Formula; Symmetry; System; Functional; Lowest static phonon frequency in the superlattice at room temperature (SCPH, PBEsol-corrected potential) [cm^-1]; Static frequency of the softest cell-doubling phonon at room temperature (SCPH, PBEsol-corrected potential) [cm^-1]; Static frequency of the lowest zone-centre optic mode at room temperature from SCPH using a potential corrected to PBEsol [cm^-1]; Static frequency ω of the lowest-lying q = 0 optical phonon (if a polar mode) at room temperature by SCPH on a PBEsol-corrected potential [cm^-1]; σ^A(300 K) from SCPH with the geometry optimized by a PBEsol-corrected ML potential; Volume per atom at room temperature (SCPH, PBEsol-corrected ML potential) [Å³/atom]
LiSbTe2; R-3m, No. 166; temperature: 300; self-consistent phonons (a learned potential corrected by PBEsol, on DFT's structure as the potential relaxed it when warm); 18; 25; 65; 65; 0.37; 27.94
NiNaRbF6; F-43m, No. 216; temperature: 300; self-consistent phonons (a learned potential corrected by PBEsol, on DFT's structure as the potential relaxed it when warm); -46; -41; 7; 7; 0.35; 15.58